Simulation summary

1. AsBrCdHg in Pmma: r²SCAN+rVV10 energy of the next band above the CBM at the same k-point, relative to the CBM 0.97 eV, closest approach in energy of the top valence band to the next lower band around the VBM 0.00 eV, mh* along the lightest direction 0.19 m_0, effective hole mass mh* along the direction of largest mass 6.67 m_0, magnitude of the exchange splitting of the valence band edge 0.00 eV, VB1–VB2 splitting at the VBM 0.20 eV
2. MgZn2NF3 in P4/mmm: r2SCAN meta-GGA energy of the next band above the CBM at the same k-point, relative to the CBM 2.20 eV, closest approach in energy of the top valence band to the next lower band around the VBM 0.00 eV, mh* along the lightest direction 0.75 m_0, effective hole mass mh* along the direction of largest mass 1.20 m_0, magnitude of the exchange splitting of the valence band edge 0.00 eV, VB1–VB2 splitting at the VBM 0.00 eV
3. Ca₃Ga₂O₁₂Si₃ in Ia3̄d: r2SCAN meta-GGA energy of the next band above the CBM at the same k-point, relative to the CBM 0.99 eV, closest approach in energy of the top valence band to the next lower band around the VBM 0.00 eV, mh* along the lightest direction 7.41 m_0, effective hole mass mh* along the direction of largest mass 7.41 m_0, magnitude of the exchange splitting of the valence band edge 0.00 eV, VB1–VB2 splitting at the VBM 0.00 eV
4. K₂HfSi₃O₉·H₂O in P2₁2₁2₁: r2SCAN meta-GGA energy of the next band above the CBM at the same k-point, relative to the CBM 0.97 eV, closest approach in energy of the top valence band to the next lower band around the VBM 0.00 eV, mh* along the lightest direction 4.02 m_0, effective hole mass mh* along the direction of largest mass 33.55 m_0, magnitude of the exchange splitting of the valence band edge 0.00 eV, VB1–VB2 splitting at the VBM 0.01 eV
5. galena (PbS): r²SCAN+rVV10 energy of the next band above the CBM at the same k-point, relative to the CBM 1.58 eV, closest approach in energy of the top valence band to the next lower band around the VBM 1.82 eV, mh* along the lightest direction 0.16 m_0, effective hole mass mh* along the direction of largest mass 0.16 m_0, magnitude of the exchange splitting of the valence band edge 0.00 eV, VB1–VB2 splitting at the VBM 1.92 eV; vs experiment: hole mass = 0.1 m_e
6. Rb4TeO5 in P-1: r2SCAN meta-GGA energy of the next band above the CBM at the same k-point, relative to the CBM 1.95 eV, closest approach in energy of the top valence band to the next lower band around the VBM 0.01 eV, mh* along the lightest direction 3.54 m_0, magnitude of the exchange splitting of the valence band edge 0.00 eV, VB1–VB2 splitting at the VBM 0.18 eV
7. BaAg2GeS4 in I-42m: r2SCAN meta-GGA energy of the next band above the CBM at the same k-point, relative to the CBM 2.08 eV, closest approach in energy of the top valence band to the next lower band around the VBM 1.32 eV, mh* along the lightest direction 0.50 m_0, effective hole mass mh* along the direction of largest mass 0.90 m_0, magnitude of the exchange splitting of the valence band edge 0.00 eV, VB1–VB2 splitting at the VBM 1.49 eV
8. F₅InOZn₂ in Pmn2₁: r²SCAN+rVV10 energy of the next band above the CBM at the same k-point, relative to the CBM 2.15 eV, closest approach in energy of the top valence band to the next lower band around the VBM 0.00 eV, mh* along the lightest direction 9.58 m_0, effective hole mass mh* along the direction of largest mass 11.82 m_0, magnitude of the exchange splitting of the valence band edge 0.00 eV, VB1–VB2 splitting at the VBM 0.11 eV
9. Na2HgGeS4 in Pmn21: r2SCAN meta-GGA energy of the next band above the CBM at the same k-point, relative to the CBM 1.01 eV, closest approach in energy of the top valence band to the next lower band around the VBM 0.00 eV, mh* along the lightest direction 0.74 m_0, effective hole mass mh* along the direction of largest mass 12.73 m_0, magnitude of the exchange splitting of the valence band edge 0.00 eV, VB1–VB2 splitting at the VBM 0.14 eV
10. AgZnInF6 in R3: r²SCAN+rVV10 energy of the next band above the CBM at the same k-point, relative to the CBM 4.39 eV, closest approach in energy of the top valence band to the next lower band around the VBM 0.01 eV, mh* along the lightest direction 6.64 m_0, magnitude of the exchange splitting of the valence band edge 0.00 eV, VB1–VB2 splitting at the VBM 0.07 eV
11. La₂MnNiO₆ in P2₁/c: r²SCAN+U energy of the next band above the CBM at the same k-point, relative to the CBM 1.40 eV, closest approach in energy of the top valence band to the next lower band around the VBM 0.00 eV, mh* along the lightest direction 0.75 m_0, effective hole mass mh* along the direction of largest mass 2.88 m_0, magnitude of the exchange splitting of the valence band edge 0.59 eV, VB1–VB2 splitting at the VBM 0.01 eV